Computed values

[SG4] BaIr2PdGa4 [R-3m, no. 166], V_Pd× center, vs. pure elements, 32 atoms/cell (remark: doubtful: it includes the strain energy of another functional's geometry): formation energy = 1.20 eV
[MACE-MPA-0 (machine-learned potential)] Fe3Co [P4/nmm, no. 129], V_Fe× center (site 1 of 3), in the cobalt-rich limit, using a cell of 32 atoms: formation energy = 2.12 eV
[SOGGA] Ta3Ru2Al [P4/mmm, no. 123], V_Al× center, vs. pure elements, 24 atoms/cell (remark: doubtful: it includes the strain energy of another functional's geometry): formation energy = 3.25 eV
[HSE] Sc4SiSe3 [I4/mmm, no. 139], V_Se× center (site 2 of 2), vs. pure elements, 32 atoms/cell (remark: doubtful: it includes the strain energy of another functional's geometry): formation energy = 4.25 eV
[SOGGA] Ti3Nb2CN4 [I4mm, no. 107], Ti_Nb× center (next to 1 C and 5 N), vs. pure elements, 50 atoms/cell (remark: doubtful: it includes the strain energy of another functional's geometry): formation energy = -1.24 eV
[r²SCAN] Ga3Al3AsSb5 [Pm], neutral Sb-on-Al antisite (next to 1 As and 3 Sb), 24-atom cell, from the pure elements (remark: doubtful): formation energy = 2.24 eV
[HSE] In6AlSb7 [Imm2, no. 44], V_In× center (site 2 of 3), vs. pure elements, 28 atoms/cell (remark: doubtful: it includes the strain energy of another functional's geometry): formation energy = 3.32 eV
[r²SCAN+SOC] ZrV3Mo2N6 [P3m1, no. 156], Vac_Zr× center, vs. pure elements, 48 atoms/cell (remark: doubtful: it includes the strain energy of another functional's geometry): formation energy = 1.89 eV
[HSE] TiAl7 [Fm-3m, no. 225], O_i× center, in the aluminum-rich limit, using a cell of 32 atoms (remark: doubtful: it includes the strain energy of another functional's geometry): formation energy = -3.50 eV
[GGA-PBEsol] ZrCu7Al5 [Cm, no. 8], Zr_Al× center (next to 5 Al, 8 Cu and 1 Zr), vs. pure elements, 26 atoms/cell: formation energy = 0.79 eV
[HSE] In4Ga3AlSb8 [Pm], neutral Sb vacancy (site 2 of 8), 32-atom cell, from the pure elements (remark: doubtful: it includes the strain energy of another functional's geometry): formation energy = 2.66 eV
[r²SCAN+D4] Li2TlAlSe4 [I-4], neutral Li vacancy (site 1 of 2), 32-atom cell, from the pure elements: formation energy = 3.65 eV
[r²SCAN+SOC] Be12Pd [I4/mmm, no. 139], V_Be× center (site 2 of 3), in the beryllium-rich limit, using a cell of 52 atoms: formation energy = 0.39 eV
[r²SCAN] Sr2TiPd3As4 [P-4m2], neutral Sr-on-Ti antisite, 40-atom cell, from the pure elements: formation energy = 0.14 eV
[HSE] RhZnSn [F-43m, no. 216], Rh_Zn× center, vs. pure elements, 24 atoms/cell (remark: doubtful: it includes the strain energy of another functional's geometry): formation energy = 0.57 eV
[GGA-PBEsol] Hf3PdNiAuAl3 [P3, no. 143], Au_Al× center, vs. pure elements, 27 atoms/cell: formation energy = 0.28 eV
[GGA-PBEsol] Ta2VFe3 [R-3m, no. 166], Ta_V× center, vs. pure elements, 24 atoms/cell: formation energy = 0.76 eV
[GGA-PBEsol] V9W4 [R-3m, no. 166], Vac_V× center (6-fold site), in the vanadium-rich limit, using a cell of 52 atoms: formation energy = 2.35 eV
[rev-vdW-DF2] ordered HfS0.5Se1.5 [P3m1, no. 156], V_S× center, vs. pure elements, 24 atoms/cell: formation energy = 4.38 eV
[HSE] ordered Sn0.1875Si0.8125 [R3m, no. 160], V_Sn× center (site 2 of 3), in the silicon-rich limit, using a cell of 48 atoms (remark: doubtful: it includes the strain energy of another functional's geometry): formation energy = 3.78 eV
[r²SCAN+D3(BJ)-ATM] Ba2BiTaO6 [R-3], neutral Bi vacancy, 40-atom cell, from the pure elements (remark: doubtful: it includes the strain energy of another functional's geometry): formation energy = 4.72 eV
[GGA-PBEsol] MnBiS2Cl [Pnma, no. 62], S_Bi× center, vs. pure elements, 40 atoms/cell (remark: not the ground state): formation energy = 1.74 eV
[r²SCAN] MgZn2Se2Te [P3m1], neutral Te-on-Se antisite (site 3 of 4), 48-atom cell, from the pure elements: formation energy = 1.02 eV
[r²SCAN] Hf5Ta2C7 [P-1, no. 2], V_C× center (next to 3 Hf and 3 Ta), vs. pure elements, 28 atoms/cell: formation energy = 1.49 eV